Computed values

1. CH$_{2}$OH on ruthenium(10$\bar{1}$5) with a Me-amd precoverage of 2.4 per nm², 1.69 nm² cell, Me-amd: N,N'-dimethylacetamidinate: RPBE//rev-vdW-DF2 (remark: the same calculation in rev-vdW-DF2 missed its lab check on clean surfaces) formation energy w.r.t. CH$_{4}$(g) + H$_{2}$O(g) + H$_{2}$(g) 2.05 eV
2. CF$_{3}$ adsorbate on a hydroxylated TiO$_{2}$(001) anatase surface with a terminal OH coverage of 4.7 per nm², coverage 0.78 per nm², reacted: split into COF2 (with O from the surface, unbound) and F (on Ti), 1 C-F bond opened: r2SCAN+rVV10 (remark: not checked against measurements; electrons probably enter the slab's conduction band, so it's sensitive to the cell and method; the real surface's reconstruction is left out; other products may be lower) reaction energy for chemisorption from the gas, with reaction at the surface (negative = exothermic) -2.27 eV
3. As_2O≡Ga• centre near the interface of Al$_{2}$O$_{3}$ on cation-terminated In$_{0.5}$Ga$_{0.5}$As(001), 0.5 Å into the In0.5Ga0.5As from interface 1, the upper cation-terminated (001) face of In0.5Ga0.5As against Al2O3, total charge 0, reaction: Ga-H + H2O → Ga-OH + H2: r2SCAN+rVV10 (remark: one path at one site in one model; not checked against measurements) initial-state energy relative to the isolated neutral passivated site and gas-phase H$_{2}$O -0.63 eV, E$_{TS}$ − [E(neutral passivated site) + E(H$_{2}$O, gas)] 0.56 eV
4. α-cristobalite SiO$_{2}$(101) with a single-silanol density of 4.9 nm⁻², reaction Ga-O-H* + GaMe3 → Ga-O-GaMe2* + CH4 (next cycle's ligand exchange; following O-H* + GaMe3 → O-GaMe2* + CH4 and then O-GaMe2* + H2O → O-GaMe(OH)* + CH4 and then O-GaMe(OH)* + H2O → O-Ga(OH)2* + CH4; the grafted Ga is bonded to one O and one OH of the surface), lateral cell size 1.63 nm²: transition-state theory on rev-vdW-DF2//r2SCAN+rVV10 (remark: r2SCAN+rVV10 missed its lab check on barriers; a higher saddle may lie on the way; a lower path may exist; the starting surface has a lower form) common logarithm of the rate coefficient in s⁻¹ for reaction from the adsorbed state at T = 300 °C 6.3, common logarithm of the rate coefficient in s⁻¹ for reaction from the adsorbed state at T = 400 °C 7.4
5. thermal ALD growth of Mo on the Mo(111) surface by alternating Mo(η6-C6H5Et)2 and O$_{2}$ pulses, doses: 10 Pa for 2 s then 100 Pa for 10 s, with 5 s purges, PhEt: ethylbenzene: a mean-field microkinetic model on rev-vdW-DF2 (worse than guessing on published processes) (remark: this model missed its lab check; the growth of metal is probably false, as such processes give oxides; the precursor already loosens a ligand as it lands; the model has no sink for the precursor's carbon, so any that stays limits growth; saturation is unsure, as dense layers rebuild the surface; self-limited growth; growth that counts as self-limited may still rise with the dose) net GPC (Mo, 400 °C) 11 atoms/nm²
6. Ge–N bond cleavage in GeF$_{3}$-NHGe(OH)$_{3}$ (a cluster model of an oxidized germanium nitride surface) by HCl in aqueous solution, associative reaction path, 1 M etchant as a preformed complex, 3 added explicit waters: ωB97M-V/SMD//B3LYP-D4 (remark: this method missed its lab check; no saddle was found, so a constrained structure stands in for it) electronic energy ΔE of transition state 5 (Ge–N scission) with respect to the free reactants -91.4 kJ/mol
7. O vacancy near the interface of SiO$_{2}$ on strain-relaxed Si$_{0.25}$Ge$_{0.75}$(001), 5.4 Å into the amorphous SiO2 from interface 1, total charge 0, reaction: Si-Si + H2 → Si-H + H-Si: r2SCAN (remark: one path at one site in one model; may include a change elsewhere in the stack; not checked against measurements) initial-state energy on the reaction path, measured from the bare neutral site and isolated H$_{2}$ 0.16 eV, TS energy referenced to the separated reactants, neutral site and gas-phase H$_{2}$ 2.30 eV, relative energy of the final state (zero: separated neutral site and H$_{2}$ gas molecule) -0.91 eV
8. HfSSe on SnS$_{2}$ with the Se plane at the interface (Se-Hf-S upward), midway between AbC AbC and AbC BcA stacking, stacking order: bottom → top, anions: uppercase, in-plane lattices: strained to match: HSE06-D3(BJ) on r2SCAN+rVV10 geometries (remark: not checked against measurements) electrostatic potential step Δφ across the slab (vacuum above minus below) 47.1 mV